Calculated properties

r2SCAN gives Ge₆N₁₁Y₃ (P4bm) a calculated EP at the smallest direct gap of 0.00 eV. r2SCAN predicts that Ag2SnTe2Se (Cmc21) (gap: G0W0, wavelength: 248, thickness: 500) has a calculated EP at the smallest direct gap of 1.19 eV. r2SCAN predicts that Bi₂O₁₂W₃ (P2₁/c) (gap: HSE06, wavelength: 589, thickness: 500) has a calculated EP at the smallest direct gap of 0.39 eV. r2SCAN+U predicts that CaCuGe₂O₆ (C2/c) has a calculated EP at the smallest direct gap of 0.01 eV, a calculated absorption onset relative to the band gap of 0.22 eV, a birefringence at 589 nm of 0.097 and a RI at 589 nm of 2.02. r2SCAN predicts that orthorhombic Y2W3O12 (Pbcn) has a calculated EP at the smallest direct gap of 0.16 eV. r2SCAN+U+rVV10 gives Br₃Cl₃MoRb (Cm) a calculated EP at the smallest direct gap of 0.12 eV and a calculated absorption onset relative to the band gap of 0.01 eV. r2SCAN+rVV10 predicts that CdMg₂Se₄Zn (I4̄2m) has a calculated EP at the smallest direct gap of 11.20 eV. r2SCAN predicts that Ba₂O₆SrTe (R3̄) (gap: HSE06, wavelength: 180, thickness: 500) has a calculated EP at the smallest direct gap of 0.00 eV. r2SCAN+rVV10 predicts that Sn₃SrTe₄ (R3̄m) has a calculated EP at the smallest direct gap of 0.46 eV. r2SCAN gives Li₂Se₃Sn (Cc) a calculated EP at the smallest direct gap of 1.27 eV. r2SCAN+rVV10 gives orthorhombic InS (Pnnm) a calculated EP at the smallest direct gap of 4.12 eV. r2SCAN predicts that Ti(SeO3)2 (P21/c) (gap: HSE06, wavelength: 589, thickness: 500) has a calculated EP at the smallest direct gap of 0.23 eV. r2SCAN+rVV10 predicts that CuInS₅Zn₃ (P1) has a calculated EP at the smallest direct gap of 1.36 eV. r2SCAN predicts that PbSb2O6-type calcium metaantimonate (gap: G0W0, wavelength: 589, thickness: 500) has a calculated EP at the smallest direct gap of 1.76 eV. r2SCAN predicts that Cs₄F₁₂Ga₂KLi (R3̄m) has a calculated EP at the smallest direct gap of 0.00 eV. r2SCAN gives magnesium orthogermanate (R3̄) a calculated EP at the smallest direct gap of 0.00 eV. r2SCAN predicts that lithium yttrium double molybdate (P1̄) has a calculated EP at the smallest direct gap of 0.02 eV. r2SCAN+rVV10 gives BT2 (C2) (gap: HSE06, wavelength: 589, thickness: 500) a calculated EP at the smallest direct gap of 0.05 eV. r2SCAN predicts that BaLa₂O₅Zn (I4/mcm) has a calculated EP at the smallest direct gap of 0.06 eV. r2SCAN gives Bi2Te4O11 (C2/c) (gap: HSE06, wavelength: 589, thickness: 500) a calculated EP at the smallest direct gap of 1.22 eV. r2SCAN gives magnesium germanium diphosphide (I4̄2d) a calculated EP at the smallest direct gap of 0.00 eV. r2SCAN+U predicts that A-site-ordered perovskite Cu₃Fe₄NdO₁₂ (gap: HSE06, wavelength: 589, thickness: 50) (remark: 4f levels left out) has a calculated EP at the smallest direct gap of 0.21 eV. r2SCAN predicts that hexagonal La2O3 (P-3m1) has a calculated EP at the smallest direct gap of 0.10 eV. r2SCAN predicts that alpha-gallia (R3̄c) (gap: G0W0, wavelength: 193, thickness: 500) has a calculated EP at the smallest direct gap of 4.58 eV.